When As_Ga in CuAu-I ordered In0.5Ga0.5As [No. 115] (ordered alloy, lowest-energy configuration for each charge state) is calculated with hybrid DFT (HSE06) (remark: not checked against measurements), the ΔEf (q = +1, EF = E_VBM) at a hydrostatic volume change ΔV/V0 = -1.5% is 57 meV, the ΔEf (q = +1, EF = E_VBM) at a hydrostatic volume change ΔV/V0 = +1.5% is -56 meV, the strain-induced shift in formation energy under -2% in-plane biaxial strain on (001), q = +1, EF = E_VBM is 157 meV, the strain-induced shift in formation energy under +2% in-plane biaxial strain on (001), q = +1, EF = E_VBM is -123 meV, the change in defect formation energy at -1% strain under uniaxial stress along [100] of the tetragonal cell for charge state +1, Fermi level at the VBM is 71 meV and the change in defect formation energy at +1% strain under uniaxial stress along [100] of the tetragonal cell for charge state +1, Fermi level at the VBM is -11 meV.

When a Br atom (in Br3Hf; bonded to Hf; one of 2 alike) of reacted HfBr4 (split into Br3Hf (on O and Si) and Br (on Si)) on dehydrated amorphous SiO2 with strained, exposed Si sites and 1.4 free OH/nm² (0.69 nm⁻² coverage) is calculated with r2SCAN ΔSCF on r2SCAN+rVV10 geometries (remark: its lab check passed, but had no case like this; one small patch, and a learned potential made the glass; the surface is metastable, as it has a lower form; other products may be lower), the bromine 3d5/2 ionisation energy referred to the adsorbate-free surface's vacuum level after calibration against a single measured line is 74.49 eV.

We ran transition-state theory on optB88-vdW//r2SCAN+rVV10 on the reaction MoO2Br* + H2 → MoHOBr(OH)* on amorphous Si3N4 with 4.3 NH2 and 4.3 NH per nm², carrying the product of N-H* + MoO2Br2 → N-MoO2Br* + HBr (1.16 nm² cell, gas at 10 Pa) (remark: not checked against measurements; a lower path may exist; its edge-sharing tetrahedra may be unusually reactive; one patch of a glass that a learned potential made; the precursor's own reaction is doubtful; the slab has a lower form; with estimated vibrations) and found that its log10 of the rate constant from the adsorbed state in s⁻¹ at 250 °C is -9.9.

We ran r2SCAN ΔSCF on HSE06 geometries on a Si atom (bonded to 4 O at 1.58 to 1.62 Å; 6.0 Å from the defect's centre; 3.4 Å into the amorphous SiO2 from the interface) at interstitial O (charge 0; 6.2 Å into the amorphous SiO2 from the interface) in a stack of orthorhombic HfO2(100) on amorphous SiO2 (remark: atoms' shifts narrowly missed their lab check; one small model of the interface; the frozen core made Si's shifts 12% too large in test molecules) and found that its ΔEB(Si 2p) relative to the same atom in the defect-free system is 0.00 eV.

We ran r2SCAN+rVV10 on Na_i in alpha-As2Se3 and found that its r_min(Na–Se), charge state q = +1 is 2.79 Å.

When Rh-site Ti at the [1-10] symmetric tilt Σ3 (112) grain boundary in CsCl-type RhAl (on the Rh site under the strongest compression, 1 solute/0.87 nm²) is calculated with DFT (r2SCAN) (remark: not checked against measurements), the E_seg relative to a substitutional site in bulk RhAl (negative if bound) is -0.06 eV.

When a C atom (in CH2O; bonded to 2 H and O, and to Ru of the surface) of the adsorbed product of the step OMe* → H2C=O* + H* (earlier: OMe is adsorbed alone) on pristine Ru(0001) (0.99 nm⁻² coverage) is calculated with r2SCAN on r2SCAN+rVV10 geometries (remark: the product may have lower forms), the ground-state QTAIM charge of C is 0.35 e, the atoms-in-molecules (AIM) charge on C with the core vacancy present and its charge counted is -0.56 e and the adsorbate's uptake of Bader electrons in response to core ionisation (overstates the charge transfer) is 0.79.

We ran DFT (r2SCAN) on LaAuCd [P-62m] (r2SCAN structure) and found that its ρλ along the a axis at constant λ is 18.7 ×10⁻¹⁶ Ω m², its resistivity–mean free path product for transport along c, constant-λ approximation is 11.6 ×10⁻¹⁶ Ω m² and its resistivity-mean free path product ρλ in the constant-λ approximation (from the orientationally averaged conductivity) is 15.5 ×10⁻¹⁶ Ω m².